DFT results

clean Ru(0001), C atom (bonded to 3 H and C; C-C 1.51 Å) of intact adsorbed (3-aminopropyl)triethoxysilane, adsorbed at an areal density of 0.63/nm² by r2SCAN ΔSCF on r2SCAN+rVV10 geometries (remark: not checked against measurements) → initial-state part of the C 1s shift (relative to C bonded to 3 H and C in gaseous APTES, after adding the adsorbate-free surface's work function) 2.35 eV
SiO2 on 4H-SiC(11-20), C atom (bonded to 1 C at 1.56 Å and 3 Si at 1.92 to 1.95 Å; 1.7 Å from the defect's centre; 5.5 Å into the 4H-SiC from the interface) at a Si vacancy (charge +1; spin moment 1 μB; 6.8 Å into the 4H-SiC from the interface) in a stack by PBEsol ΔSCF on HSE06 geometries (remark: atoms' shifts narrowly missed their lab check; one small model of the interface; atoms move off their sites) → initial-state part of ΔEB(C 1s) w.r.t. the mean EB of interior sites in 4H-SiC with the defect absent 1.14 eV, core-hole screening component of the carbon 1s XPS shift from the mean peak position inside the 4H-SiC without the defect -0.11 eV
α-cristobalite SiO₂(101) with a surface NH₂ density of 4.9 nm⁻², C atom (in CHO; bonded to H and O, and to N of the surface) of reacted CO (turned into CH2NO (with NH2 from the slab, on Si)), adsorbed at an areal density of 0.61/nm² by r2SCAN ΔSCF on r2SCAN+rVV10 geometries (remark: not checked against measurements; one of several forms of this termination; the surface is metastable, as it has a lower form; other products may be lower) → initial-state contribution to the C 1s core-level shift relative to C bonded to O in gas-phase CO -0.95 eV